crystal  space group  case  method  remark  result
Sr2RuSnO6  No. 87  under biaxial strain of +1% in the (100) plane, other dimensions fixed  PBE  not the ground state  average DOS within approximately ±0.2 eV of the Fermi level 0.410 states/eV per atom; near-EF spin polarization -99.17 %; largest local magnetic moment (spin contribution) 1.420 μB; energy difference ΔE with respect to the unstrained lattice 2.364 meV per atom; ⟨σ∥⟩ (tension positive) 3.249 GPa
TaVO4  Cmmm  -  PBE  -  average DOS within approximately ±0.2 eV of the Fermi level 0.538 states/eV per atom; near-EF spin polarization 90.62 %; largest local magnetic moment (spin contribution) 1.698 μB
WC-type NbN  No. 187  under biaxial strain of +1.5% in the (11-20) plane, other dimensions fixed  r2SCAN  -  average DOS within approximately ±0.2 eV of the Fermi level 0.068 states/eV per atom
alpha-Sr2VO4  I4/mmm  -1.5% biaxial strain in the (110) plane  PBEsol  -  average DOS within approximately ±0.2 eV of the Fermi level 0.331 states/eV per atom; near-EF spin polarization 82.29 %; largest local magnetic moment (spin contribution) 0.581 μB; energy difference ΔE with respect to the unstrained lattice 5.575 meV per atom; ⟨σ∥⟩ (tension positive) -4.627 GPa